formula & space group & theory & formation energy [eV/atom] \\
\hline
MnTiO4 & P21212 & r2SCAN meta-GGA & -2.62 \\